Relaxed structures from a DFT study of these cases:
- Zr in place of one Si atom in the top plane of the Si-terminated MnP-type RhSi(011) surface; axes b < a < c
- Zr in place of one Si atom 1.4 Å below the Si-terminated MnP-type RhSi(011) surface; axes b < a < c
- Zr in place of one Si atom 2.6 Å below the Si-terminated MnP-type RhSi(011) surface; axes b < a < c
- Zr in place of one Si atom 4.2 Å below the Si-terminated MnP-type RhSi(011) surface; axes b < a < c

They can include metastable forms, forms that only their symmetry keeps from distorting, and reference structures, such as a clean host or a free molecule. Many lattices were held, and may come from another functional. Learned potentials proposed many of the starting structures, and made any amorphous part.

A slab (32 Rh, 31 Si and 1 Zr atoms), relaxed in rev-vdW-DF2 with the first 20 atoms held:
64
Lattice="9.0261 0 0 -2.1576 8.7645 0 0 0 23.6" pbc="T T F"
Si 0.008 1.305 5.5
Si 6.682 4.062 5.5
Si 3.442 5.688 5.5
Si 1.09 8.444 5.5
Rh -0.078 3.615 6.226
Rh 4.418 3.594 6.226
Rh -1.174 7.976 6.226
Rh 3.356 7.998 6.226
Rh 2.271 1.739 6.491
Rh 6.801 1.761 6.491
Rh 1.209 6.143 6.491
Rh 5.705 6.121 6.491
Si 4.537 1.292 7.217
Si 2.185 4.05 7.217
Si -1.054 5.675 7.217
Si 5.619 8.432 7.217
Si 1.077 0.468 8.293
Si 7.751 3.225 8.293
Si 4.511 4.85 8.293
Si 2.159 7.607 8.293
Rh 5.502 2.734 9.05
Rh 1.019 2.768 9.061
Rh -0.094 7.116 9.058
Rh 4.456 7.149 9.056
Rh 3.348 0.873 9.273
Rh 7.895 0.925 9.279
Rh 2.303 5.305 9.287
Rh 6.783 5.262 9.284
Si 5.635 0.448 9.988
Si 3.269 3.188 9.991
Si 0.038 4.828 10.009
Si 6.7 7.579 10.007
Si -0.213 2.385 11.106
Si 5.588 4.025 11.096
Si 3.222 6.765 11.099
Si -0.018 8.384 11.107
Rh 2.063 1.932 11.803
Rh 6.54 1.922 11.818
Rh 0.946 6.298 11.834
Rh 5.495 6.336 11.825
Rh 4.407 0.045 11.998
Rh 8.937 0.094 12.044
Rh 7.839 4.435 12.031
Rh 3.352 4.479 12.018
Si 4.305 2.349 12.72
Si 1.118 3.979 12.797
Si -1.274 6.754 12.807
Si 4.513 8.402 12.793
Si 4.334 5.869 13.94
Si 0.897 1.47 13.964
Si 6.727 3.158 13.971
Si 1.166 7.528 13.969
Rh 3.213 1.102 14.486
Rh 2.079 5.336 14.54
Rh 7.644 0.988 14.582
Rh 6.679 5.479 14.572
Rh 4.426 3.611 14.699
Rh -0.074 3.541 14.759
Rh 3.373 7.948 14.806
Rh -1.087 7.965 14.835
Si 5.655 7.494 15.334
Si 5.402 1.518 15.356
Si -0.103 5.848 15.38
Zr 2.197 3.076 15.932

A slab (32 Rh, 31 Si and 1 Zr atoms), relaxed in rev-vdW-DF2 with the first 20 atoms held:
64
Lattice="9.0261 0 0 -2.1576 8.7645 0 0 0 23.6" pbc="T T F"
Si 0.008 1.305 5.5
Si 6.682 4.062 5.5
Si 3.442 5.688 5.5
Si 1.09 8.444 5.5
Rh -0.078 3.615 6.226
Rh 4.418 3.594 6.226
Rh -1.174 7.976 6.226
Rh 3.356 7.998 6.226
Rh 2.271 1.739 6.491
Rh 6.801 1.761 6.491
Rh 1.209 6.143 6.491
Rh 5.705 6.121 6.491
Si 4.537 1.292 7.217
Si 2.185 4.05 7.217
Si -1.054 5.675 7.217
Si 5.619 8.432 7.217
Si 1.077 0.468 8.293
Si 7.751 3.225 8.293
Si 4.511 4.85 8.293
Si 2.159 7.607 8.293
Rh 0.994 2.793 9.002
Rh 5.515 2.718 9.064
Rh -0.089 7.103 9.054
Rh 4.425 7.149 9.08
Rh 3.35 0.87 9.238
Rh 7.879 0.91 9.27
Rh 6.782 5.237 9.276
Rh 2.294 5.311 9.293
Si 3.323 3.219 9.934
Si 6.696 7.523 9.949
Si 5.59 0.433 10.073
Si 0.038 4.839 10.053
Si -0.223 2.377 11.085
Si 0.041 8.334 11.108
Si 5.632 3.949 11.151
Si 3.246 6.729 11.16
Rh 2.094 1.979 11.563
Rh 8.909 0.059 11.902
Rh 6.575 1.843 11.879
Rh 5.533 6.28 11.851
Rh 3.406 4.412 12.032
Rh 0.995 6.273 11.959
Rh 7.887 4.399 12.095
Rh 4.383 0.042 12.195
Si 1.168 3.925 12.805
Si -1.251 6.764 12.948
Si 4.547 8.291 12.852
Si 4.311 2.314 12.955
Zr 1.409 1.024 13.819
Si 6.954 2.984 14.005
Si 4.546 5.631 14.006
Si 1.372 7.403 14.155
Rh 7.883 0.775 14.595
Rh 2.286 5.152 14.649
Rh 6.898 5.282 14.681
Rh 0.222 3.258 14.828
Rh 3.629 7.732 14.939
Rh 4.743 3.409 15
Rh 3.596 0.894 15.11
Rh -0.838 7.67 15.288
Si 0.103 5.549 15.402
Si 5.864 7.267 15.456
Si 5.837 1.335 15.575
Si 2.47 2.944 15.581

A slab (32 Rh, 31 Si and 1 Zr atoms), relaxed in rev-vdW-DF2 with the first 20 atoms held:
64
Lattice="9.0261 0 0 -2.1576 8.7645 0 0 0 23.6" pbc="T T F"
Si 0.008 1.305 5.5
Si 6.682 4.062 5.5
Si 3.442 5.688 5.5
Si 1.09 8.444 5.5
Rh -0.078 3.615 6.226
Rh 4.418 3.594 6.226
Rh -1.174 7.976 6.226
Rh 3.356 7.998 6.226
Rh 2.271 1.739 6.491
Rh 6.801 1.761 6.491
Rh 1.209 6.143 6.491
Rh 5.705 6.121 6.491
Si 4.537 1.292 7.217
Si 2.185 4.05 7.217
Si -1.054 5.675 7.217
Si 5.619 8.432 7.217
Si 1.077 0.468 8.293
Si 7.751 3.225 8.293
Si 4.511 4.85 8.293
Si 2.159 7.607 8.293
Rh 5.498 2.736 9.059
Rh 1.011 2.777 9.066
Rh -0.077 7.099 9.058
Rh 4.439 7.146 9.052
Rh 7.879 0.931 9.24
Rh 3.353 0.873 9.287
Rh 6.787 5.235 9.269
Rh 2.301 5.302 9.308
Si 6.698 7.508 9.874
Si 5.636 0.459 10.017
Si 3.28 3.192 10.012
Si 0.03 4.84 10.064
Si -0.196 2.425 11.107
Si 5.624 4.002 11.132
Si 3.228 6.761 11.124
Si 0.002 8.38 11.121
Rh 8.875 0.075 11.785
Rh 2.086 1.944 11.814
Rh 5.513 6.323 11.805
Rh 6.603 1.924 11.885
Rh 0.961 6.32 11.897
Rh 4.424 0.069 12.047
Rh 3.377 4.468 12.045
Rh 7.872 4.452 12.126
Si 4.355 2.371 12.8
Si 4.545 8.394 12.782
Si 1.112 4.001 12.854
Si -1.306 6.848 12.933
Zr 0.442 1.239 13.95
Si 4.448 5.869 13.983
Si 1.189 7.547 13.993
Si 6.827 3.046 14.114
Rh 3.225 1.083 14.536
Rh 2.147 5.368 14.559
Rh 6.732 5.47 14.674
Rh 4.505 3.587 14.802
Rh 3.476 7.987 14.802
Rh -0.027 3.6 14.977
Rh -0.975 7.885 15.175
Si 2.226 3.058 15.319
Si 5.318 1.482 15.516
Si 0.007 5.832 15.482
Si 5.702 7.504 15.529
Rh 7.573 1.086 15.681

A slab (32 Rh, 31 Si and 1 Zr atoms), relaxed in rev-vdW-DF2 with the first 20 atoms held:
64
Lattice="9.0261 0 0 -2.1576 8.7645 0 0 0 23.6" pbc="T T F"
Si 0.008 1.305 5.5
Si 6.682 4.062 5.5
Si 3.442 5.688 5.5
Si 1.09 8.444 5.5
Rh -0.078 3.615 6.226
Rh 4.418 3.594 6.226
Rh -1.174 7.976 6.226
Rh 3.356 7.998 6.226
Rh 2.271 1.739 6.491
Rh 6.801 1.761 6.491
Rh 1.209 6.143 6.491
Rh 5.705 6.121 6.491
Si 4.537 1.292 7.217
Si 2.185 4.05 7.217
Si -1.054 5.675 7.217
Si 5.619 8.432 7.217
Si 1.077 0.468 8.293
Si 7.751 3.225 8.293
Si 4.511 4.85 8.293
Si 2.159 7.607 8.293
Rh 0.998 2.782 9.023
Rh -0.096 7.107 9.05
Rh 5.512 2.718 9.068
Rh 4.453 7.162 9.057
Rh 2.299 5.32 9.246
Rh 3.345 0.874 9.267
Rh 7.893 0.922 9.29
Rh 6.777 5.25 9.281
Si 5.625 0.456 10.038
Si 3.28 3.182 9.97
Si 0.043 4.829 10.026
Si 6.709 7.563 10.014
Si -0.232 2.361 11.1
Si 5.62 3.996 11.114
Si 3.256 6.786 11.098
Si 0.03 8.359 11.107
Rh 2.023 1.943 11.675
Rh 0.977 6.27 11.84
Rh 5.535 6.296 11.849
Rh 6.562 1.891 11.896
Rh 3.324 4.552 11.911
Rh 8.992 0.05 12.039
Rh 7.886 4.392 12.075
Rh 2.287 8.756 12.087
Si 1.151 3.946 12.826
Si -1.224 6.707 12.834
Si 4.577 8.333 12.848
Zr 4.199 2.441 13.143
Si 1.218 1.299 13.953
Si 4.538 5.558 14.008
Si 1.394 7.374 14.029
Si 6.954 2.993 14.087
Rh 7.899 0.803 14.619
Rh 2.313 5.131 14.648
Rh 6.885 5.299 14.686
Rh 0.176 3.361 14.884
Rh 3.607 7.743 14.907
Rh -0.885 7.804 14.89
Rh 3.445 0.845 15.061
Si 5.865 7.303 15.34
Rh 4.764 3.421 15.359
Si 0.096 5.687 15.354
Si 5.766 1.269 15.562
Si 2.404 2.921 15.598

A slab (32 Rh, 31 Si and 1 Zr atoms), relaxed in rev-vdW-DF2 with the first 20 atoms held:
64
Lattice="9.0261 0 0 -2.1576 8.7645 0 0 0 23.6" pbc="T T F"
Si 0.008 1.305 5.5
Si 6.682 4.062 5.5
Si 3.442 5.688 5.5
Si 1.09 8.444 5.5
Rh -0.078 3.615 6.226
Rh 4.418 3.594 6.226
Rh -1.174 7.976 6.226
Rh 3.356 7.998 6.226
Rh 2.271 1.739 6.491
Rh 6.801 1.761 6.491
Rh 1.209 6.143 6.491
Rh 5.705 6.121 6.491
Si 4.537 1.292 7.217
Si 2.185 4.05 7.217
Si -1.054 5.675 7.217
Si 5.619 8.432 7.217
Si 1.077 0.468 8.293
Si 7.751 3.225 8.293
Si 4.511 4.85 8.293
Si 2.159 7.607 8.293
Rh 5.43 2.73 8.852
Rh 4.453 7.158 9.041
Rh 1 2.766 9.075
Rh -0.092 7.125 9.059
Rh 6.764 5.323 9.18
Rh 3.371 0.853 9.289
Rh 7.871 0.95 9.305
Rh 2.298 5.288 9.285
Si 5.667 0.439 10.14
Si 3.279 3.165 10.093
Si 6.741 7.608 10.118
Si -0.008 4.793 10.195
Zr 6.092 3.619 11.095
Si 0.105 2.093 11.205
Si 3.534 6.505 11.161
Si 0.305 8.133 11.191
Rh 2.38 1.675 12.008
Rh 1.288 6.025 12.017
Rh 5.801 6.105 12.016
Rh 6.975 1.504 12.215
Rh 3.728 4.167 12.212
Rh 2.594 8.534 12.234
Rh -1.87 8.537 12.283
Rh -0.735 4.111 12.459
Si 4.63 2.053 13.027
Si 1.515 3.71 13.001
Si -0.915 6.476 13.017
Si 4.839 8.036 13.049
Si 4.769 5.485 14.148
Si 1.31 1.091 14.164
Si 1.582 7.198 14.157
Si 7.168 2.816 14.261
Rh 3.66 0.738 14.815
Rh 2.506 5.008 14.79
Rh 8.078 0.617 14.852
Rh 7.095 5.133 14.851
Rh 0.379 3.2 15.042
Rh 4.903 3.245 15.05
Rh -0.675 7.62 15.069
Rh 3.796 7.565 15.082
Si 2.637 2.748 15.547
Si 5.875 1.13 15.58
Si 0.32 5.527 15.554
Si 6.076 7.132 15.581
